DFT results

At the PBEsol level, RbAgSc2S4 in P-6m2 (on the lattice of RbKSc2S4) shows a lowest zone-center optical phonon frequency (negative if imaginary) of -38.59 cm^-1, a direction-averaged optical dielectric constant of 6.952, a n_∞ (orientational average) of 2.637 and a signed birefringence (n_ε − n_ω) of -0.269. According to r2SCAN, HgZn4S5 in I-4m2 has a cell volume per atom of 21 Å3/atom.